Calculated properties

ordered TaGe0.5Si1.5 (P4mm, #99) was studied in DFT-LDA, where its cell volume per atom equals 14.6 Å³/atom.

S2Se4SnZr2 (C2, #5) was studied in optB88-vdW, where its ΔE_f equals -1.15 eV atom⁻¹.

Within r2SCAN meta-GGA, SrScZn2Ga2 (P-3m1) is found to have a mass density of 5.342 g/cm^3, an avg. NN distance r_NN of 2.732 Å, an a of 4.367 Å, a lattice parameter c of 7.582 Å and a mean bond length between the Sc site and its 12 nearest neighbours of 2.910 Å.

Within GAM, GaVO4 (gallium vanadium oxide) (I-4, #82) (at 4 GPa) is found to have a computed E_g^dir of 3.062 eV.

Within r2SCAN meta-GGA, Ta2Ru (I4/mmm) is found to have an average DOS within approximately ±0.2 eV of the Fermi level of 0.874 states/eV per atom, a mean Fermi speed of 3.861 10⁵ m/s, a G_H of 83.42 GPa, a Hill-averaged Young's modulus of 225.3 GPa, a stiffness matrix element C11 of 333.1 GPa and a stiffness matrix element C12 of 255.4 GPa.

monoclinic Cu2S3Si (+1.2% uniaxial strain along [001]) was studied in DFT (PBEsol) (remark: doubtful), where its average ε_∞ equals 9.461 and its long-wavelength index of refraction (isotropic average) equals 3.076.

TiAu5 (Cmmm) was studied in SevenNet-l3i5 (machine-learned potential) (remark: doubtful: it relaxed to a cell whose proportions differ from the given one's by over 8%), where its ΔE_f equals -0.21 eV atom⁻¹.

Within MACE-MPA-0 (machine-learned potential), the Ni-Cu-Sn compound NiCu5Sn2 (Amm2, #38) is found to have a bulk modulus B of 114 GPa.

Within PET-MAD-S 1.6 (machine-learned potential), ordered AgAl0.5In0.5 (R3m, #160) (remark: without LO-TO splitting) is found to have an ω_max(Γ) of 252 cm^-1.

Within vdW-DF, InHfF5 (Imm2) is found to have a ΔE_f of -3.42 eV atom⁻¹.

Within r2SCAN meta-GGA, ordered In0.25Al0.75P (Pmm2, #25) is found to have a cell volume per atom of 21.7 Å³/atom.

Within PET-OMat-S (machine-learned potential), the Y-Ir-Zn-Al compound Y3IrZn2Al3 (P-62m, #189) is found to have a lowest Γ-point phonon frequency excluding acoustic modes (imaginary reported as negative) of 92.28 cm^-1.